Simulation summary

## LaAlO3 [I4/mcm], +3% shear strain between [110] and [001]
PBEsol results
electron band mass: 0.65 m0

## Hf3SnO8 [No. 42]
PBEsol results
atomic volume: 11.0 Å3/atom